Calculations on lead aluminum tantalum oxide (Pb2AlTaO6) (#25) with MS-PBEl yield a conduction-band effective mass of 0.43 m_e. With DFT-PBEsol, we obtain for barium tin zinc antimonide (BaSnZnSb2) (#36) (at a pressure of 1 GPa) a N(E) within ~0.2 eV of EF of 0.182 states/eV per atom. Calculations on LiNbO3-type LiTaO3 ((10-10) biaxial strain, ε = +0.8%) with DFT-PBEsol yield an E_strain of 1.222 meV/atom and an average in-plane stress (tensile positive) of 2.295 GPa. With SOGGA11-X, we obtain for SrZrO3 (R-3c) a theoretical energy gap of 7.50 eV.